tetragonal PuPt2Si2 in #129, (001) biaxial strain, ε = +1.5% | LDA (remark: not the ground state) | theoretical band gap 0.00 eV
tetragonal Sc4PdAg3 in #123 | PBEsol | theoretical band gap 0.00 eV